Simulation summary

Q: What does DFT-r2SCAN give for a (100) slab of tetragonal IrLi4O5 (space group I4/m) (9.9 Å thick film)?
A: The density of states within about 0.2 eV of the Fermi level is 0.616 states/eV per atom.

Task: estimate the DFT-PBEsol result for a (001) slab of orthorhombic CuPd8Si2 (space group Immm) (5.7 Å thick film).
Answer: density of states within about 0.2 eV of the Fermi level 0.812 states/eV per atom

Task: estimate the SOGGA result for a neutral Al-on-In antisite defect (Al(In)) (site 1 of 2) in monoclinic Al3GaIn2P6 (space group C2) (36-atom cell, chemical potentials of the pure elements) (remark: doubtful: it includes the strain energy of another functional's geometry).
Answer: defect formation energy -0.59 eV

Q: What does BEEF-vdW give for Na incorporated on the Ta sublattice (Na(Ta)) in α-Ta2C (space group P-3m1) (sublattice concentration 1/18)?
A: The density of states within about 0.4 eV of the Fermi level is 0.387 states/eV per atom.

Q: What does DFT-PBEsol give for a neutral Pt vacancy in RbKPtTe2 (space group Imm2) (40-atom cell)?
A: The net spin moment of the cell is 1.982 μB and the largest spin moment on one atom is 0.213 μB.

Q: What does DFT-PBEsol give for monoclinic V2OH4 (space group C2/m)?
A: The shear modulus (Hill average) is 80.13 GPa, the Young's modulus (Hill average) is 204.8 GPa, the highest zone-centre vibration of the computed cell is 1492 cm⁻¹, the Poisson's ratio (Hill average) is 0.278, the longitudinal speed of sound in a polycrystal is 7.850 km/s and the transverse speed of sound in a polycrystal is 4.351 km/s.

Task: estimate the DFT-HSE06 result for a neutral Ni vacancy (site 3 of 3) in NbNi7 (space group P-6m2) (24-atom cell) (remark: doubtful: the average over energy may be far from the value at the Fermi level itself, and can even change the other way).
Answer: density of states within about 0.4 eV of the Fermi level 0.685 states/eV per atom

Task: estimate the SevenNet-0+D3(BJ) (machine-learned potential) result for tetragonal LaSb2O4Br (space group P4/mmm).
Answer: volume 17.1 Å³ per atom

Q: What does PBEsol+DMFT give for a (001) slab of A15 Fe (7.2 Å thick film)?
A: The largest lasting moment of a d shell in the paramagnet is 2.857 μB and the largest instantaneous moment of a d shell is 2.954 μB.

Q: What does DFT-PBEsol give for Li substituting for Si (9-fold site) in Pt2Si (space group P31m) (1 in 9)?
A: The density of states within about 0.4 eV of the Fermi level is 0.334 states/eV per atom.

Task: estimate the LDA+U result for a (10-10) slab of hexagonal NiSrO3 (space group P63mc) (18.5 Å thick film).
Answer: ionization potential 4.30 eV

Q: What does DFT-PBEsol give for a neutral Pt-on-Ge antisite defect (Pt(Ge)) in hexagonal PtNbGe (space group P-6m2) (simulation box of 36 atoms)?
A: The density of states within about 0.4 eV of the Fermi level is 0.643 states/eV per atom.

Q: What does DFT-HSE06 give for a (110)-oriented film of Ir2Sc3Mg (~9 Å thick, indexed on the ordered crystal's axes)?
A: The theoretical band gap is 0.00 eV.

Q: What does r2SCAN+SOC give for P incorporated on the O sublattice (P(O)) in magnetite (Fe3O4) (space group Fd-3m) (doped with 12.5% phosphorus) (remark: doubtful: the cells may be in different spin or electronic states, so their differences needn't come from the stated change)?
A: The net spin moment of the cell is 17 μB.

Q: What does DFT-r2SCAN give for Co6Hf2ZrSi6 (space group C2/m)?
A: The lattice constant a is 14.19 Å, the lattice constant b is 5.240 Å and the lattice constant c is 5.455 Å.

Q: What does rev-vdW-DF2 give for cubic ZnCu7 (space group Fm-3m)?
A: The density of states within about 0.4 eV of the Fermi level is 0.286 states/eV per atom.